LAK predicts that Rb3ScBr6 in R-3 (remark: doubtful) has an electron effective mass of 3.31 m_0. DFT (PBEsol) predicts that RbLi2CuSe2 in I4mm has an elastic constant C44 of -3.15 GPa and a median of the energy distribution of optical transitions of 5.259 eV. hybrid DFT (HSE06) gives ordered Ge0.2Si0.8 in I-4m2 (at 1 GPa) a calculated minimum direct band gap of 1.039 eV. hybrid DFT (HSE06) gives GaAl5Sb6 in P-4m2 a calculated minimum direct band gap of 1.610 eV.